Simulation summary

## Co1 Ge1 Sr1 (#129)
r²SCAN+rVV10 results
layer exfoliation energy: 53.7 meV/Å^2
exfoliation energy E_exf: 146 meV/atom
monolayer density of states at the Fermi level: 0.80 per eV per atom
work function of the layer: 2.82 eV
net moment μ_net of the free-standing layer: 0.32 μB per formula unit